DFT results

hydroxyl-covered anatase TiO<sub>2</sub>(001) with a terminal OH density of 4.7 × 10¹⁴ cm⁻², surface Ti atom (bonded to 5 O, and to N of the adsorbate; 1.6 Å below the adsorbate-free surface's top heavy atom; one of 2 alike) beside intact adsorbed N2H4, adsorbed at a surface density of 0.78 × 10¹⁴ per cm²
functional: r²SCAN+rVV10
remark: the real surface's full reconstruction is left out
smallest bonded Ti–O distance: 1.83 Å
longest Ti-O bond distance: 1.97 Å
d(Ti–N_ads): 2.39 Å